Calculated properties

With phonons alone in r²SCAN, at 300 K, we obtain for LaPdGe3 (I4mm) a mean free path of conduction electrons at room temperature with the r2SCAN meta-GGA of 11.1 nm.
Calculations on Pd3Tl2S2 (R-3m) with phonons alone in r²SCAN, at 300 K yield a mean free path of conduction electrons at room temperature with the r2SCAN meta-GGA of 4.1 nm.
Calculations on LiGa3 (#221) with phonons alone in r²SCAN, at 300 K yield a mean free path of conduction electrons at room temperature with the r2SCAN meta-GGA of 10.4 nm.
Calculations on NiCuSn2 (#164) with phonons alone in r²SCAN, at 300 K yield a mean free path of conduction electrons at room temperature with the r2SCAN meta-GGA of 14.9 nm.
With phonons alone in r²SCAN, at 300 K, we obtain for Th3RhAl5 (#189) a mean free path of conduction electrons at room temperature with the r2SCAN meta-GGA of 7.6 nm.
With phonons alone in r²SCAN, at 300 K, we obtain for LiPdCu4 (#65) a mean free path of conduction electrons at room temperature with the r2SCAN meta-GGA of 31.9 nm.
With phonons alone in r²SCAN, at 300 K, we obtain for NiRhAs (#129) a mean free path of conduction electrons at room temperature with the r2SCAN meta-GGA of 22.9 nm.
Calculations on Sc2GeS (#141) with phonons alone in r²SCAN, at 300 K yield a mean free path of conduction electrons at room temperature with the r2SCAN meta-GGA of 19.1 nm.
With phonons alone in r²SCAN, at 300 K, we obtain for CaRhH3 (#221) a mean free path of conduction electrons at room temperature with the r2SCAN meta-GGA of 69.1 nm.
Calculations on Sc2NS (#166) with phonons alone in r²SCAN, at 300 K yield a mean free path of conduction electrons at room temperature with the r2SCAN meta-GGA of 6.0 nm.
Calculations on SrGaSn (#186) with phonons alone in r²SCAN, at 300 K yield a mean free path of conduction electrons at room temperature with the r2SCAN meta-GGA of 6.6 nm.
With phonons alone in r²SCAN, at 300 K, we obtain for fluorite-type CuAl2 a mean free path of conduction electrons at room temperature with the r2SCAN meta-GGA of 24.0 nm.
With phonons alone in r²SCAN, at 300 K, we obtain for ScTaC2 (#141) a mean free path of conduction electrons at room temperature with the r2SCAN meta-GGA of 13.7 nm.
Calculations on TlCu2S2 (#139) with phonons alone in r²SCAN, at 300 K yield a mean free path of conduction electrons at room temperature with the r2SCAN meta-GGA of 5.4 nm.
With phonons alone in r²SCAN, at 300 K, we obtain for BaB5C (#99) a mean free path of conduction electrons at room temperature with the r2SCAN meta-GGA of 27.7 nm.
Calculations on AuIn2 (#225) with phonons alone in r²SCAN, at 300 K yield a mean free path of conduction electrons at room temperature with the r2SCAN meta-GGA of 15.3 nm.